Calculated properties

Si7C in P-4m2, -0.8% biaxial strain in the (110) plane / mBEEF / volume: 17.0 Å^3/atom
V3MoSi2 in Cmmm, no. 65 / DFT-r2SCAN / lowest zone-center optical phonon frequency (negative if imaginary): 154.0 cm⁻¹
LuScAl2O6 in R3, no. 146 / DFT-r2SCAN (remark: doubtful) / orientationally averaged effective hole mass (harmonic average): 1.025 m_0
Zn2PtO4 in Cmmm, no. 65 / MACE-MPA-0 (machine-learned potential) / bulk elastic modulus: 114 GPa
CaAg2Se4 in I41/a, no. 88 / DFT-PBEsol (remark: without LO-TO splitting) / highest Γ-point phonon frequency: 248 cm⁻¹
RbSbO2 in C2/c, no. 15 / r²SCAN+D4 (remark: without LO-TO splitting) / highest Γ-point phonon frequency: 620 cm⁻¹
SrCa2SnO in P4/mmm, no. 123 / MACE-MPA-0 (machine-learned potential) / C44: 42.61 GPa / Poisson's ratio (Hill): 0.208 / polycrystalline longitudinal sound velocity: 5.175 km/s / polycrystalline transverse sound velocity: 3.143 km/s / Debye temperature derived from elastic moduli: 356.0 K
NaAg4Cl5 in I4/mmm, no. 139, -0.75% [001] uniaxial strain / rev-vdW-DF2 / calculated bandgap energy: 1.10 eV